First-principles data

- GaHf3C2 [P6_3/mmc], dilute Ru solute: DFT-r2SCAN enthalpy of dissolution per Ru atom 0.60 eV, ΔH_sol(Ru) at saturation 1.92 eV, change in supercell volume due to one Ru atom -3.4 Å^3
- ScZr6N8 [Fm-3m], dilute Ru solute: DFT-r2SCAN enthalpy of dissolution per Ru atom 0.84 eV, ΔH_sol(Ru) at saturation 0.90 eV, change in supercell volume due to one Ru atom -4.2 Å^3
- Nb5B6 [Cmmm], dilute Ru solute: DFT-r2SCAN enthalpy of dissolution per Ru atom 0.70 eV, ΔH_sol(Ru) at saturation 0.95 eV, change in supercell volume due to one Ru atom -3.7 Å^3